Computed values

| compound | space group | system | theory | remark | substitution energy [eV] |
|---|---|---|---|---|---|
| Hf4Zr2C5 | #166 | niobium at the hafnium position (Nb_{Hf}) (site 1 of 2), 1 out of 12 | PET-OMAD-S (machine-learned potential) | - | 0.01 |
| L10 AuCu | P4/mmm | Sb substituting for Au, 1 in 16 | PET-OMat-S (machine-learned potential) | - | 0.54 |
| C54 TiSi2 | Fddd | Ni substituting for Ti, 1 in 12 | DFT-PBEsol | - | 2.09 |
| L12 MnNi3 | Pm-3m | Cd substituting for Mn, 1 in 8 | DFT-HSE06 | doubtful: it includes the strain energy of another functional's geometry | 1.48 |
| La2Ir3CuP4 | #21 | silver at the iridium position (Ag_{Ir}) (4-fold site), 1 out of 9 | BEEF-vdW | doubtful: it includes the strain energy of another functional's geometry | 0.41 |
| Ag2FeSnS4 | #42 | bismuth at the tin position (Bi_{Sn}), 1 out of 4 | MS1 | doubtful: it includes the strain energy of another functional's geometry | 1.13 |
| fluorite-type PtIn2 | - | hafnium at the indium position (Hf_{In}), 1 out of 16 | DFT-r2SCAN | doubtful | -0.55 |
| D0c Pt3Al | - | ruthenium at the aluminum position (Ru_{Al}), 1 out of 8 | MACE-MPA-0 (machine-learned potential) | - | 3.49 |